Q: What does DFT-r2SCAN give for Al substituting for Cu at the coincidence interface of Al-terminated θ-CuAl2(001) with N-terminated WC-type TaN(0001) (most stable site, one antisite atom per 1.08 nm², matched at 3:15 surface cells, rotated by 15°, TaN strained by 0.1% and -3.7%) (remark: an idealized interface, with no sites tried inside the TaN)?
A: The smallest Al-Cu interatomic spacing involving the antisite atom is 2.42 angstrom, the shortest Al-Al bond length at the antisite atom is 2.59 angstrom and the Voronoi atomic volume of the antisite Al atom is 14.9 Å^3.